| formula | symmetry | theory | calculated electronic band gap [eV] |
|---|---|---|---|
| FeAg₂Br₄ | Cmmm | LAK | 0.00 |